Computed values

* As1 Si3 Ta2 (Pmma, #51): DFT-r2SCAN K_0 178 GPa
* Ta4Ru (I4/m): DFT-r2SCAN K_0 230 GPa
* Hf1 La3 Mg3 O12 Ta1 (Ia-3, #206): DFT-r2SCAN K_0 141 GPa
* Pr2 Pt1 S5 (Pbam, #55): DFT-r2SCAN K_0 86 GPa
* dinickel nitride (P4/mmm, #123): DFT-r2SCAN K_0 248 GPa
* iron monoaluminide (R-3m, #166): DFT-r2SCAN K_0 134 GPa; vs experiment: FeAl (Pm-3m): bulk modulus = 138 GPa (298 K, isothermal)
* Al1 Cr2 O6 V1 (R3, #146): DFT-r2SCAN K_0 238 GPa
* In1 Pt4 (Cmmm, #65): DFT-r2SCAN K_0 229 GPa
* Ga1 Mo1 W2 (P4/nmm, #129): DFT-r2SCAN K_0 238 GPa
* inverse spinel magnesium indate (Imma, #74): DFT-r2SCAN K_0 156 GPa
* ordered Mg0.25Hg0.75Te (P-43m, #215): r2SCAN+rVV10 K_0 42 GPa
* SrCaPd (Pnma): DFT-r2SCAN K_0 34 GPa